Computed values

NiIn3 (space group P-3m1) by r2SCAN => shear elastic modulus 33 GPa, modulus of elasticity 85 GPa
GaAlGeO5 (space group P21/c, #14) by TASK => computed band gap E_g 4.41 eV
Na3AgSn2S6 (space group C2/m, #12) by DD-RSH-CAM with spin-orbit coupling => computed E_g^dir − E_g (DD-RSH-CAM) 0.14 eV
HgCd2ZnO4 (space group Pmn21, #31), neutral point defect V_Cd, Cd-rich by r2SCAN => ΔE_f 5.15 eV
Mg2Zr3N5(100) slab (space group Cmmm, #65) by r2SCAN => WF 2.38 eV
BaIrSi (space group Cmce) by PBEsol => incompressibility 78 GPa
Au5Bi2Sb4 (space group C2/c), (011) surface by r²SCAN+D4 => surface energy per unit area 0.60 J/m²
CaHf7O15 (space group P1, #1) by HSE06 => computed band gap E_g 5.84 eV
In3AlN4 (space group Cm), (010) surface by the study of adsorption in HSE06+D4 (starting from r²SCAN's structures) (remark: at this coverage) => HSE06+D4 adsorption energy of hydrogen -0.92 eV
RbAc4Sb3S2 (space group R3m, #160) by r²SCAN+rVV10 => shear elastic modulus 17 GPa, modulus of elasticity 44 GPa
Mg2HfSn2Se8(001) slab (space group P212121, #19) by r²SCAN+rVV10 => VBM depth below vacuum 6.09 eV
Ti2Ir2PtZn(511) slab (space group Cmmm, #65) by r2SCAN => WF 4.34 eV
Sr3MgHfSi3O12 (space group Ia-3, #206) by HSE06 => computed smallest direct gap 5.33 eV
BeAl2SiO6 (space group P21/c) by r2SCAN => E_form -3.12 eV per atom
K2Pt2In(11-1) slab (space group C2/c, #15) by RPBE (remark: relaxed again to a b axis 7% longer than its try's) => oxygen adsorption energy calculated with the RPBE functional 0.54 eV, adsorption energy of CO calculated with the RPBE functional -1.58 eV, E_ads(O) − E_ads(CO) (RPBE) 2.12 eV
Cd8GaP15 (space group P1, #1) by r²SCANh => magnetic moment 0.00 μB per atom
Hf2TiMo3C6 (space group P63/mcm, #193) by r2SCAN => shear elastic modulus 210 GPa, modulus of elasticity 514 GPa
Ba2Bi2O5 (space group Pbam, #55) by r2SCAN => D_calc 7.86 g/cm3, cohesive energy (E_coh) 4.61 eV per atom
Be8Se9 (space group C2, #5) by r²SCAN+rVV10 => magnetic moment 0.00 μB per atom
Cs2Na2SnSi11As10P2 (space group Pm, #6) by G0W0 with spin-orbit coupling => computed band gap E_g 2.30 eV
AlSi2O5F (space group P-1, #2) by HSE06 => computed band gap E_g 8.14 eV
Al23SnB8N32 (space group P1) by DD-RSH-CAM with spin-orbit coupling => computed band gap E_g 2.49 eV
AgMg3GaTe5 (space group P21, #4) by r²SCAN+rVV10 => cell volume per atom 32.1 A^3/atom
ScGa3N4 (space group Cm), (10-1) surface by r2SCAN => surface energy per unit area 1.66 J/m²
Ti2ReGa5 (space group P4/mmm, #123) by r2SCAN => E_form -0.32 eV per atom
Bi5Mo2O11Cl5 (space group P-1, #2) by HSE06 => computed smallest direct gap 3.04 eV, computed E_gap with SO coupling 2.69 eV
Li3MgTaO5 (space group P-1, #2), ion: O, by: vacancy, directions: 1 by a learned potential (on structures that it relaxed and DFT didn't) => O vacancy migration barrier along the lowest-energy path (machine-learning potential) 2.28 eV
ThRu3 (space group P63/mmc, #194) by r2SCAN => E_form 0.03 eV per atom
Hf2Si2AsTe (space group Pmna, #53) by r2SCAN => shear elastic modulus 72 GPa, modulus of elasticity 176 GPa
MgIn2Te4 (space group I-4, #82), point defect Ag_i by r²SCAN+rVV10 (remark: in a cell of 14 atoms, may include the filling of a band) => binding energy (BE) of one additional Ag atom -1.01 eV
GaAsO4 (space group I-4, #82) by HSE06 with spin-orbit coupling where it matters, over all directions => electron effective mass m* 0.51 m₀
TlSr2MoReTcO12 (space group C2/c, #15) by r2SCAN => magnetic moment 0.00 μB per atom